| Compound | Symmetry | System | Method | Result |
|---|---|---|---|---|
| Ag (silver) | Fm$\bar{3}$m | - | vdW-DF-C09 | density of states within about 0.4 eV of the Fermi level 0.281 states/eV per atom |
| CrB-type CaSi | Cmcm | Sc substituting for Ca, 1 in 16 | GGA-PBEsol | density of states within about 0.4 eV of the Fermi level 0.461 states/eV per atom |
| NiAl$_{3}$ (nickel trialuminide) | Cmmm | - | GGA-PBEsol | lattice constant a 5.205 Å; lattice constant b 7.538 Å; lattice constant c 2.832 Å |
| WMo$_{3}$N$_{4}$ | P$\bar{3}$m1 | C$_\text{N}$ (next to 3 Mo and 3 W), site fraction 1/16 | PET-OMat-S (machine-learned potential) | substitution energy 0.29 eV |
| B2 ruthenium aluminide | Pm$\bar{3}$m | (110) facet, 6.3 Å thick film | GGA-PBE | work function 4.69 eV |
| PdNiSi2 | P21/m | - | PET-OMat-S (machine-learned potential) | lowest optical phonon at the zone centre (negative if imaginary) 115.9 cm⁻¹ |
| CoFe | - | (100)-cut slab, roughly 8 Å in thickness, outermost Fe sites occupied by Pt | GGA-PBE | mean distance to the nearest neighbour 2.442 Å; height between the outermost atoms 7.420 Å; distance from a replaced site to the nearest atom of the rest of the film 2.537 Å |
| P | - | Ge substituting for P in a sheet, 1 in 32 | LDA | electron affinity 5.53 eV |